{"compound": "kappa-phase Hf9W4B", "method": "r2SCAN", "volume [Å³/atom]": 19.2}
{"compound": "Ga27As26N", "space_group": "P1", "method": "HSEsol", "computed band gap with spin-orbit coupling [eV]": 0.99, "density [g/cm³]": 5.43, "energy above competing phases [meV/atom]": 30}
{"compound": "Nb2ReB2", "space_group": "P4/mbm", "system": "(201)-oriented surface", "method": "the study of adsorption in HSE06 (starting from r2SCAN's structures)", "adsorption energy of H by HSE06 [eV]": -1.19, "adsorption energy of N by HSE06 [eV]": -1.57, "adsorption energy of H less that of N by HSE06 [eV]": 0.377}
{"compound": "wurtzite-derived MnGeN2", "system": "B at an interstitial site", "method": "r2SCAN", "remark": "with one N atom pushed out of its site", "volume that one added B atom takes up [Å³]": 12.2}